Compound	Space group	experiment	Theory	Remark	Computed band gap Eg [eV]
Cr₃Mn₂Ga₂	R3̄m	-	HSE06	-	0.00
Mg₂ScNpN₄	P2/m	-	HSE06	-	2.21
Sr(SH)I	P6₃mc	-	HSE06	-	4.90
C8H16Au2N8Ni	C2/m	-	HSE06	-	2.74
Ho2RhGe2	C2/m	-	r²SCAN	4f levels left out	0.00
K6AgBr5	C2/m	-	HSE06	-	3.32
iron(III) sulfate fluoride	P1̄	-	HSE06	-	3.79
Ba₂SnF₈	C2/m	-	HSE06	-	6.73
WTe₃	P2₁/c	-	r²SCAN+rVV10	-	0.00
Tl3Ca2HgF9	P-3m1	-	HSE06	-	5.16
Co2AsP	Pmc21	-	HSE06	-	0.00
vanadium(IV) bromide	P4̄2m	-	r²SCAN+U+rVV10	-	0.61
ordered Mg₀.₅Hg₀.₅S	P3m1	-	GW (G0W0 from r²SCAN)	-	1.99
ordered Sr₀.₅Ca₀.₅Se₀.₅S₀.₅	R3m	-	HSE06	-	3.10
YB	R3̄m	-	r²SCAN+rVV10	-	0.00
potassium metaarsenite	Pbcm	-	GW (G0W0 from r²SCAN)	-	6.42
KLiBaH₄	Cmcm	-	HSE06	-	3.91
CrCo₂Zn₂	I4/mmm	-	r²SCAN	-	0.00
K₂AgPbF₈	P1̄	-	HSE06	-	2.78
La₄Co₂Ag	Cmcm	-	r²SCAN	-	0.00
Li₆Nb₂O₇	P1̄	-	HSE06	-	1.29
KMgAlH₆	P312	-	HSE06	-	4.18
LiCaRhF₆	P3̄1c	-	r²SCAN	-	2.82
TlFeO₂Br₂	Pmm2	-	HSE06	-	2.42
Ir9In5B4	P-62m	-	r²SCAN	-	0.00
AuScTe₂	P2₁/c	-	HSE06	-	1.13
KBiCu₂S₃	P1̄	-	HSE06	-	1.44
vanadia	C2/m	V2O5 (orthorhombic, Pmmn): optical gap 2.2 eV (single crystal, optical absorption edge)	HSE06	-	3.28
Cs₃Pu₂Cl₇	I4/mmm	-	r²SCAN+rVV10	-	0.00
SrIn₂Ge	P4/mmm	-	r²SCAN	-	0.00
Y₃NpPu₂N₆	C2/m	-	HSE06	-	0.00
Rb2La2IrO7	R-3c	-	r²SCAN	-	1.07